First-principles data

InP (F-43m) with Mg on 6.25% of the In sites (1.2×10²¹ cm⁻³), periodic array of neutral dopants, at the undoped r2SCAN+rVV10 lattice, site symmetry -43m / r2SCAN (remark: not checked against measurements) / average bond length around Mg 2.518 Å / distance of Mg from the ideal lattice position 0.00 Å / average nearest-neighbor distance of the replaced atom in the undoped crystal 2.549 Å
GaN (P63mc) with Mg on 1.39% of the Ga sites (6.1×10²⁰ cm⁻³), periodic array of neutral dopants, at the undoped r2SCAN lattice, site symmetry 3m / r2SCAN (remark: not checked against measurements) / average bond length around Mg 2.031 Å / shortest bond length around Mg 2.029 Å / longest bond distance from Mg to its first coordination shell 2.037 Å / distance of Mg from the ideal lattice position 0.01 Å / average nearest-neighbor distance of the replaced atom in the undoped crystal 1.948 Å